Relaxed structures from a DFT study of a Si dangling bond (backed by two N and one O) near the interface of Si4O5N2 on Si(001)

They can include metastable forms and reference structures, such as a clean host or a free molecule. Learned potentials proposed many of the starting structures, and made any amorphous part.

A reaction's end (H7N22O54SSi154, net moment 1 μB), relaxed in HSE06:
238
Lattice="11.5491 0 0 0 11.5491 0 -0.5436 -0.5228 28.8671" pbc="T T T"
O 10.928 7.284 0.164
O 0.401 11.35 0.33
O 3.31 11.318 0.352
Si 10.31 11.418 0.524
Si 9.31 3.83 0.569
O 5.159 6.032 0.615
Si 4.951 11.253 0.644
Si 2.204 3.563 0.658
Si 4.579 7.538 0.687
Si 5.189 3.292 0.827
Si 9.489 7.442 1.007
Si 2.279 7.581 1.043
Si 1.853 11.35 1.142
Si 9.573 1.788 1.829
O 5.559 8.072 1.871
Si 1.805 5.518 2.042
Si 9.565 9.573 1.973
Si 5.489 1.466 2.14
Si 5.475 5.236 2.051
Si 1.85 1.831 2.24
Si 9.392 5.508 2.228
Si 5.541 9.664 2.306
Si 1.824 9.42 2.396
Si 7.59 1.719 3.268
Si 11.365 1.859 3.421
Si 7.402 5.597 3.421
Si 11.411 5.552 3.437
Si 7.628 9.647 3.399
Si 3.657 5.559 3.52
Si 11.344 9.45 3.528
Si 3.706 1.725 3.639
Si 3.695 9.565 3.753
Si 7.505 3.644 4.74
Si 7.507 7.603 4.708
Si 7.59 -0.068 4.822
Si 11.361 7.491 4.819
Si 11.37 11.447 4.787
Si 3.708 3.684 4.924
Si 11.386 3.7 4.869
Si 3.705 7.511 4.883
Si 3.649 11.448 5.058
Si 9.413 7.526 6.141
Si 9.484 -0.108 6.194
Si 1.754 3.68 6.241
Si 5.653 3.668 6.221
Si 9.42 3.696 6.167
Si 1.741 7.528 6.191
Si 5.649 7.55 6.189
Si 5.666 11.423 6.223
Si 1.673 11.432 6.254
Si 9.424 5.624 7.543
Si 1.715 9.472 7.532
Si 9.45 9.475 7.507
Si 1.732 1.776 7.61
Si 5.633 1.762 7.595
Si 9.461 1.789 7.572
Si 1.751 5.624 7.58
Si 5.655 5.622 7.556
Si 5.625 9.478 7.551
Si 3.684 1.748 8.918
Si 7.543 1.754 8.943
Si 3.703 5.628 8.917
Si 11.36 5.627 8.925
Si 3.654 9.493 8.867
Si 7.545 9.487 8.907
Si 11.364 9.483 8.897
Si 11.374 1.774 8.952
Si 7.539 5.625 8.951
Si 3.663 7.595 10.249
Si -0.166 -0.164 10.303
Si 3.663 -0.171 10.279
Si 7.531 -0.164 10.317
Si -0.164 3.688 10.286
Si 3.686 3.67 10.258
Si 7.528 3.676 10.273
Si -0.167 7.586 10.264
Si 7.538 7.58 10.276
Si 9.45 3.631 11.603
Si 1.774 3.652 11.636
Si 5.6 3.676 11.62
Si 1.751 7.559 11.649
Si 9.472 7.607 11.618
Si 5.586 7.66 11.6
Si 1.767 -0.174 11.682
Si 5.569 -0.162 11.654
Si 9.467 -0.157 11.671
Si 9.506 5.604 12.812
Si 5.539 5.689 12.826
Si 5.565 1.754 13.011
Si 9.451 1.754 13.048
Si 1.76 5.587 12.955
Si 1.743 1.747 13.06
Si 1.803 9.46 13.075
Si 5.616 9.523 13.1
Si 9.459 9.496 13.062
Si 7.535 5.757 13.986
Si -0.207 5.439 14.243
Si 3.702 5.671 14.295
Si -0.188 1.696 14.447
Si 7.486 1.717 14.369
Si 3.674 1.803 14.43
Si -0.151 9.416 14.397
Si 3.713 9.457 14.517
Si 7.562 9.634 14.489
Si 7.348 3.86 15.256
Si -0.127 7.361 15.529
Si 7.555 7.535 15.505
Si 3.609 3.804 15.727
Si -0.205 -0.252 15.824
Si 3.723 -0.107 15.815
Si -0.26 3.613 15.823
Si 3.739 7.47 15.856
Si 7.607 -0.017 16.05
Si 9.073 3.865 16.736
Si 5.63 4.44 16.749
Si 9.472 7.082 16.765
Si 5.818 6.792 16.855
Si 1.691 6.875 16.918
Si 1.733 0.184 17.018
H 1.715 1.683 17.002
Si 1.706 4.372 17.052
Si 5.563 -0.038 17.313
N 9.302 5.429 17.407
Si 9.644 -0.062 17.495
O 8.294 2.756 17.746
O 1.381 7.83 18.224
O 5.362 10.131 18.234
O 6.043 3.955 18.305
O 6.491 7.006 18.339
N 5.628 1.359 18.41
N 9.729 7.646 18.405
O 10.224 1.088 18.544
O 1.979 3.713 18.538
O 9.356 10.23 18.485
Si 6.895 2.594 18.578
Si 9.71 6.017 18.939
Si 1.829 -0.043 19.355
Si 9.321 8.923 19.441
O 11.145 5.476 19.451
O 3.399 8.698 19.547
N 3.544 -0.086 19.609
Si 4.414 9.961 19.566
Si 1.801 8.383 19.677
Si 4.526 1.335 19.782
Si 7.127 6.988 19.827
N 1.033 1.498 19.94
H 5.323 5.333 19.909
Si 10.858 1.321 20.04
Si 1.913 3.049 20.02
N 1.165 9.996 20.039
O 7.405 2.3 20.074
N 8.507 5.916 20.122
N 7.74 8.602 20.082
N 3.476 2.539 20.561
O 1.353 7.122 20.68
O 7.535 -0.318 20.81
Si 0.446 5.722 20.815
O 10.337 9.041 20.753
O 5.379 9.722 20.841
O 10.607 0 20.924
O 10.14 2.499 20.897
S 5.456 6.204 20.927
O 1.32 4.31 20.959
Si 6.98 9.738 21.101
Si 7.041 1.183 21.214
Si -0.116 10.191 21.177
N 5.362 1.173 21.321
Si 9.015 5.664 21.738
N 10.752 5.893 22.029
H 2.898 0.549 22.079
Si 3.885 1.632 22.068
O 8.642 4.172 22.23
Si 9.245 2.679 22.263
O 7.985 1.664 22.431
H 5.551 4.234 22.385
O 8.097 6.738 22.543
O 7.314 9.306 22.637
O 0.538 10.355 22.665
O 5.669 7.489 23.417
Si 7.256 7.852 23.351
O 3.966 2.037 23.645
O 10.153 2.437 23.568
H 1.265 4.758 23.724
Si 10.96 6.182 23.719
O 10.803 7.762 24.081
Si 1.01 10.888 24.152
H 7.041 4.446 24.315
N 0.854 5.471 24.31
O 2.511 -0.054 24.36
O 9.64 5.561 24.448
O 3.245 8.104 24.361
O 0.048 0.548 24.606
Si 4.723 7.533 24.723
Si 3.59 1.038 24.912
Si 10.488 1.663 24.941
N 7.856 7.769 24.948
N 0.889 9.489 25.13
N 7.116 4.97 25.176
Si 8.39 6.1 25.328
O 4.909 0.254 25.43
O 4.619 6.044 25.39
Si 10.916 8.761 25.359
O 9.799 9.917 25.472
O 9.22 0.919 25.62
Si 2.204 8.504 25.558
N 5.388 8.627 25.866
O 11.019 2.773 25.977
Si 1.35 5.549 25.962
O 3.054 1.96 26.128
Si 7.068 8.84 26.069
N 7.279 10.56 26.055
Si 5.747 5.158 26.18
O 1.813 7.074 26.217
Si 8.909 11.021 26.271
O 2.48 4.47 26.384
Si 5.925 -0.08 26.667
O 10.901 7.908 26.726
O 2.96 9.37 26.68
N 5.105 3.689 26.805
N 8.882 6.159 26.949
Si 3.411 3.296 27.01
N 0.007 5.248 27.004
Si 4.453 9.107 27.207
O 6.469 1.306 27.305
Si -0.394 3.608 27.346
O 6.312 6.034 27.436
Si 10.472 6.508 27.429
O 7.471 8.381 27.578
Si 6.075 2.759 27.936
N 5.097 10.547 27.903
O 9.233 11.023 27.863
Si 7.645 6.795 27.958
O 0.717 2.84 28.218
O 9.881 3.579 28.304
O 4.375 7.906 28.265
O 7.429 3.427 28.505
H 1.227 7.287 28.549
N 3.191 2.998 28.726
